We ran DFT-r2SCAN on As4Ga4SZn in R3m and found that its lattice thermal conductivity in its best direction at 300 K by the Boltzmann equation in r2SCAN is 22.27 W/(m K).

We ran DFT-r2SCAN on AlLiTe2 in I-42d and found that its lattice thermal conductivity in its best direction at 300 K by the Boltzmann equation in r2SCAN is 8.59 W/(m K).

When Ag2CdSiTe3Se in P1 (temperature: 300) is calculated with r2SCAN+rVV10, the lattice thermal conductivity in its best direction at 300 K by the Boltzmann equation in r2SCAN is 0.50 W/(m K), the mean lattice thermal conductivity with one isotope of each element at 300 K by the Boltzmann equation in r2SCAN is 0.44 W/(m K), the share of the heat-carrying phonons' scattering that is by four-phonon collisions at 300 K by the Boltzmann equation in r2SCAN is 29.6 %, the free path beyond which half of the heat is carried at 300 K by the Boltzmann equation in r2SCAN is 8.7 nm, the lattice thermal conductivity along a at 300 K by the Boltzmann equation in r2SCAN is 0.45 W/(m K) and the lattice thermal conductivity along b at 300 K by the Boltzmann equation in r2SCAN is 0.45 W/(m K).

We ran DFT-r2SCAN on ScAlO3 in P63cm and found that its lattice thermal conductivity in its best direction at 300 K by the Boltzmann equation in r2SCAN is 18.02 W/(m K).

When chalcopyrite CuGaS2 in I-42d is calculated with DFT-r2SCAN, the lattice thermal conductivity in its best direction at 300 K by the Boltzmann equation in r2SCAN is 11.91 W/(m K).

When LiN2Nb in Pnma is calculated with DFT-r2SCAN, the lattice thermal conductivity in its best direction at 300 K by the Boltzmann equation in r2SCAN is 13.73 W/(m K).

We ran r2SCAN+rVV10 on Na2PtSe2 in Cmc21 and found that its lattice thermal conductivity in its best direction at 300 K by the Boltzmann equation in r2SCAN is 4.84 W/(m K).

We ran r2SCAN+rVV10 on CdSbAs in C2 and found that its lattice thermal conductivity in its best direction at 300 K by the Boltzmann equation in r2SCAN is 3.25 W/(m K).